Calculated properties

- clean TiN(100) slab, surface Ti atom (bonded to 5 N, and to O of the adsorbate; 0.1 Å below the adsorbate-free surface's top heavy atom) beside intact adsorbed H2O2, coverage = 0.86/nm2: r²SCAN+rVV10 (remark: at best metastable, as a reacted form is lower) Ti-N bond length (min) 2.05 Å, distance from Ti to its farthest bonded N neighbor 2.16 Å, Ti–O(ads) bond length 2.26 Å